## AlPdMg2 in P63/mmc, #194
PET-MAD-S 1.6 (machine-learned potential) results
second-order elastic constant C44: 46.97 GPa
ν_VRH: 0.267
vL (polycrystal): 5.760 km/s
polycrystalline shear wave velocity: 3.248 km/s
Debye temperature from elastic wave velocities: 411.4 K